DFT results

formula; space group; system; functional; remark; result
RuPt; P4/nmm, #129; nickel-for-platinum substitution (Ni_Pt), 1 in 16; GGA-PBEsol; -; density of states within about 0.4 eV of the Fermi level 0.934 states/eV per atom
La2YFe9; R-3m; -; r²SCAN; -; "density of states within about 0.4 eV of the Fermi level 0.778 states/eV per atom; spin polarisation near the Fermi level -47.17 %; largest spin moment on one atom 2.768 μB"
ordered MgW0.5Mo0.5O3; R3, #146; chlorine-for-oxygen substitution (Cl_O) (site 2 of 2), 1 in 24; v2-sregTM; -; "density of states within about 0.4 eV of the Fermi level 0.248 states/eV per atom; spin polarisation near the Fermi level -74.37 %; net spin moment of the cell 6.995 μB; largest spin moment on one atom 2.189 μB"
SrCu2O3; P2/m, #10; -; MVS; -; density of states within about 0.4 eV of the Fermi level 0.297 states/eV per atom
Mg4Pt3; R-3m; -; HSEsol; -; density of states within about 0.4 eV of the Fermi level 0.277 states/eV per atom
A15 Mo3Al; -; bismuth-for-molybdenum substitution (Bi_Mo), 16.7% Bi; rVV10; -; density of states within about 0.4 eV of the Fermi level 0.824 states/eV per atom
Fe5Co3B4; Cm, #8; -; GGA-PBEsol; -; "density of states within about 0.4 eV of the Fermi level 0.838 states/eV per atom; spin polarisation near the Fermi level -22.16 %; largest spin moment on one atom 1.985 μB"
Hf6InN; R-3; neutral In-on-Hf antisite, 32-atom cell; OFR2; -; density of states within about 0.4 eV of the Fermi level 0.780 states/eV per atom
Ti3Hf2C2N3; R-3m; neutral H interstitial, 40-atom cell; HSE; -; density of states within about 0.4 eV of the Fermi level 0.252 states/eV per atom
ZrNb2MoS8; P3m1; -; r2SCAN+rVV10; doubtful; density of states within about 0.4 eV of the Fermi level 0.292 states/eV per atom
Ti6PtGe2; P-62m, #189; neutral platinum on the titanium site (Pt_Ti) (13-fold site), 27-atom cell; HSE12s; -; density of states within about 0.4 eV of the Fermi level 0.699 states/eV per atom
ScCoCuIn; F-43m, #216; -; BEEF-vdW; -; "density of states within about 0.4 eV of the Fermi level 0.727 states/eV per atom; spin polarisation near the Fermi level -13.59 %; largest spin moment on one atom 0.590 μB"
K2ZrTaO6; Fm-3m, #225; tin-for-zirconium substitution (Sn_Zr), 1 in 4; r2SCAN+SOC; -; density of states within about 0.4 eV of the Fermi level 0.484 states/eV per atom
TiSnSe4; P-1; Hf substituting for Sn, 1 in 4; optB88-vdW; doubtful: the cells may differ in a second way, such as a distortion that only some of them made, so their differences needn't come from the stated change; density of states within about 0.4 eV of the Fermi level 0.305 states/eV per atom
Ba2YFe3O8; P4/mmm, #123; bromine-for-oxygen substitution (Br_O) (site 1 of 3), 6.25% Br; r²SCAN; not the ground state; "density of states within about 0.4 eV of the Fermi level 0.094 states/eV per atom; spin polarisation near the Fermi level -25.05 %; net spin moment of the cell 28.56 μB; largest spin moment on one atom 3.818 μB"
Pt2AgSn4; R-3m, #166; neutral oxygen in an interstitial position (O_i), 28-atom cell; AM05; -; density of states within about 0.4 eV of the Fermi level 0.323 states/eV per atom
Tl5Te3; I4/mcm, #140; neutral thallium vacancy defect (Vac_Tl) (6-fold site), 32-atom cell; r²SCAN; -; density of states within about 0.4 eV of the Fermi level 0.416 states/eV per atom
Rh3Pt5; I4/mmm, #139; zinc-for-platinum substitution (Zn_Pt) (next to 8 Pt and 4 Rh), 5% Zn; r²SCAN; -; density of states within about 0.4 eV of the Fermi level 1.434 states/eV per atom
La2Ru2Cd; Immm; -; r²SCAN; -; density of states within about 0.4 eV of the Fermi level 0.766 states/eV per atom
La8P4Se2S; C2/m, #12; -; r2SCAN+D4; -; "density of states within about 0.4 eV of the Fermi level 0.547 states/eV per atom; energy of mixing from La8P4S3 and La8P4Se3 in the C2/m structure 6.535 meV/atom"
NiSbO2; C2221, #20; neutral oxygen vacancy defect (Vac_O), 32-atom cell; r2SCAN+rVV10; -; "density of states within about 0.4 eV of the Fermi level 0.161 states/eV per atom; spin polarisation near the Fermi level -31.61 %; net spin moment of the cell 6.79 μB; largest spin moment on one atom 1.122 μB"
Ta4AlSi; I422, #97; titanium-for-tantalum substitution (Ti_Ta), 1 in 16; r²SCAN; -; density of states within about 0.4 eV of the Fermi level 0.567 states/eV per atom
Fe2Co5Ge; Pbam, #55; silicon-for-germanium substitution (Si_Ge), 1 in 4; r²SCAN; -; "density of states within about 0.4 eV of the Fermi level 0.614 states/eV per atom; spin polarisation near the Fermi level -47.42 %; net spin moment of the cell 54.72 μB; largest spin moment on one atom 3.039 μB"
NiZnAl4; Fddd, #70; -; TM; -; density of states within about 0.4 eV of the Fermi level 0.302 states/eV per atom
La2Rh3Zn; R-3m, #166; aluminum-for-zinc substitution (Al_Zn), 1 in 4; optB88-vdW; -; density of states within about 0.4 eV of the Fermi level 0.450 states/eV per atom
Ca3Mg7Zn4; C2/m; -; SOGGA; -; density of states within about 0.4 eV of the Fermi level 0.555 states/eV per atom
Ba3AlSn2O9; P-3m1; neutral H interstitial, 30-atom cell; GGA-PBEsol; -; density of states within about 0.4 eV of the Fermi level 0.427 states/eV per atom
Hf8C3N3S2; P-3m1, #164; neutral nitrogen vacancy defect (Vac_N) (site 1 of 2), 48-atom cell; HSE; -; density of states within about 0.4 eV of the Fermi level 0.272 states/eV per atom
RuRhCo; P3m1, #156; manganese-for-rhodium substitution (Mn_Rh), 1 in 9; GGA-PBEsol; -; "density of states within about 0.4 eV of the Fermi level 1.327 states/eV per atom; spin polarisation near the Fermi level -7.39 %; largest spin moment on one atom 2.310 μB"
Mg2Pd5Au5; C2/m, #12; neutral magnesium on the palladium site (Mg_Pd) (next to 6 Au, 2 Mg and 4 Pd), 36-atom cell; r2SCAN+rVV10; -; density of states within about 0.4 eV of the Fermi level 0.319 states/eV per atom
PdIn; C2/m, #12; -; HSEsol; -; density of states within about 0.4 eV of the Fermi level 0.308 states/eV per atom
Sc2Cu5NiGe; Cm; -; GGA-PBEsol; -; "density of states within about 0.4 eV of the Fermi level 0.492 states/eV per atom; energy of mixing from Sc2Ni6Ge and Sc2Cu6Ge in the C2/m structure -12.22 meV/atom"